First-principles data

a free-standing (100) film of 6 cation layers cut from polar orthorhombic (Pca21) Hf0.5Zr0.5O2, polar axis c, Hf and Zr in alternate planes, with 1 HCl taken up on each face per 26 Å² cell by r2SCAN+rVV10 (remark: not checked against measurements; sensitive to the arrangement of H; the k-mesh can miss a band edge) => electron affinity (from the bulk band edge, polarization's positive face) 3.85 eV, electron affinity (from the bulk band edge, polarization's negative face) 4.07 eV
unsupported (100) nanosheet comprising 6 cationic layers of orthorhombic Pca21-ZrO2, polar axis ∥ c, biaxial strain ε = -1.5%, uncapped by HSE06 on r2SCAN+rVV10 geometries (remark: not checked against measurements; the k-mesh can miss a band edge) => electron affinity (from the bulk band edge, mean of both faces) 3.14 eV
M-phase (P21/c) HfO2 (-111) film with 5 layers of metal ions and vacuum on both sides, adsorbate density 3 HCl/44 Å² on each face by r2SCAN+rVV10 (remark: not checked against measurements; sensitive to the arrangement of H; the k-mesh can miss a band edge) => electron affinity (from the bulk band edge, mean of both faces) 4.15 eV
6-cation-layer rutile (P42/mnm) TiO2(100) slab in vacuum, bare slab subjected to a biaxial strain of +2% by one-shot HSE06 on r2SCAN+rVV10 orbitals and geometries (remark: not checked against measurements; one-shot gaps come out too wide in this compound; the k-mesh can miss a band edge) => electron affinity (from the bulk band edge, mean of both faces) 4.55 eV